## Au3Al (Imm2)
PBEsol results
calculated band gap E_g: 0.00 eV